DFT results

When monoclinic ZnCd₂HgS₃Se (Pm) is calculated with PBEsol, the reciprocal of the direction-averaged inverse hole effective mass is 0.171 m0, the G_VRH is 18.94 GPa, the Hill Young's modulus EH is 51.46 GPa, the frequency of the highest optical mode at Γ in the computed cell is 295.8 1/cm, the E_mix (ref. Cd₃HgS₃Se and Zn₃HgS₃Se, both Pm) is 9.485 meV per atom and the Poisson's ratio νH in the Hill approximation is 0.359. When monoclinic Be₄SO₃ (Cm) is calculated with r2SCAN (remark: doubtful), the reciprocal of the direction-averaged inverse hole effective mass is 0.491 m0.